Formula  Symmetry  System  Theory  Remark  Result
hexagonal VNb$_2$CN$_2$  P$\bar{6}$m2, No. 187  -  MACE-MPA-0 (machine-learned potential)  -  shear modulus (Hill average) 104.1 GPa; Young's modulus (Hill average) 278.4 GPa; elastic constant C11 450.0 GPa; elastic constant C12 191.0 GPa; elastic constant C13 192.2 GPa; elastic constant C33 526.7 GPa
tetragonal GaAl$_6$BSb$_8$  P$\bar{4}$2m, No. 111  -  PET-OMAD-S (machine-learned potential)  without LO-TO splitting  top optical phonon 482 cm-1
GaTe  -  sheet, on the lattice of GaSe  PBE  -  ionization energy 4.5 eV
Ge3Si5  Amm2  +3% biaxial strain in the (001) plane  GFN1-xTB (tight binding)  doubtful: the gap is so narrow that the bands may be crossed or inverted  calculated smallest direct gap 0.102 eV
cubic NaHgH$_3$  Pm$\bar{3}$m, No. 221  -  PBEsol  -  volume 12 Å³/atom
rhombohedral V$_3$InO$_6$  R3, No. 146  -  PW91  -  largest spin moment on one atom 1.210 μB
MoReSe4  -  sheet, on the lattice of MoReS4  revPBE  -  density of states within about 0.2 eV of the Fermi level 0.372 states/eV per atom
Hf2NbTiO8  P-42m  -  PBEsol  doubtful: the run may have ended in a false, metastable or unconverged electronic or spin state  net moment 0.0 μB/atom